Simulation summary

With r2SCAN+rVV10, we obtain for monoclinic Rb3ErO3 (No. 12) a ΔH_f of -2.17 eV/atom.

Calculations on the (10-1) surface of GaAl3N4 (Cm) with r²SCAN yield a surface energy per unit area of 2.28 J/m².

Calculations on tetragonal Ba2OTe (No. 129) with an optimally tuned hybrid (PBE-based, with a spin-orbit correction) yield a computed difference between the minimum direct gap and the fundamental gap with the optimally tuned hybrid functional of 0.00 eV.

Calculations on hexagonal AgZn3 (No. 187) with r2SCAN, from the Fermi surface yield an average plasma frequency ω_p of 8.21 eV.

With r2SCAN+U, we obtain for BaNi2(AsO4)2 (R-3) a r2SCAN+U BTE phonon MFP at 50% thermal conductivity accumulation at 300 K of 16.9 nm and a four-phonon contribution to the total scattering rate of heat-carrying phonons at 300 K (BTE, r2SCAN+U) of 9.0 %.

Calculations on LiNbO3-type PbZnO3 with r²SCAN yield an average volume per atom of 12.2 Å³/atom.

With r2SCAN+rVV10, we obtain for monoclinic CaIn4 (No. 12) a bulk elastic modulus of 45 GPa.

With r²SCAN, we obtain for tetragonal Li2MgSnS4 (No. 82) a bulk elastic modulus of 39 GPa.